DFT results

| Crystal | Space group | Functional | Result |
|---|---|---|---|
| FeTa4C2 | Cmcm, orthorhombic | r2SCAN | per-atom electron population of the occupied Ta(5d) states 3.9; DOS-weighted average of E − EF over occupied Ta 5d states -3.37 eV; per-atom electron population of the occupied Fe(3d) states 6.8; DOS-weighted average of E − EF over occupied Fe 3d states -2.33 eV; per-atom electron population of the occupied C(2p) states 3.3; DOS-weighted average of E − EF over occupied C 2p states -4.80 eV |
| InPtRh2Sc4 | R-3m, rhombohedral | r2SCAN | per-atom electron population of the occupied Sc(3d) states 1.8; DOS-weighted average of E − EF over occupied Sc 3d states -2.50 eV; per-atom electron population of the occupied Rh(4d) states 8.4; DOS-weighted average of E − EF over occupied Rh 4d states -2.60 eV; per-atom electron population of the occupied Pt(5d) states 8.9; DOS-weighted average of E − EF over occupied Pt 5d states -4.12 eV |
| Ga3Cu8 | C2/m, monoclinic | r2SCAN | per-atom electron population of the occupied Cu(3d) states 9.7; DOS-weighted average of E − EF over occupied Cu 3d states -3.46 eV; per-atom electron population of the occupied Ga(4s) states 1.3; DOS-weighted average of E − EF over occupied Ga 4s states -7.28 eV; per-atom electron population of the occupied Ga(4p) states 2.8; DOS-weighted average of E − EF over occupied Ga 4p states -4.14 eV |
| lithium orthoantimonate | P2/c, monoclinic | r2SCAN | per-atom electron population of the occupied Sb(5s) states 0.7; occupied Sb 5s band center relative to the valence band maximum -7.39 eV; per-atom electron population of the occupied Sb(5p) states 1.1; occupied Sb 5p band center relative to the valence band maximum -4.13 eV; per-atom electron population of the occupied O(2p) states 5.2; occupied O 2p band center relative to the valence band maximum -1.80 eV |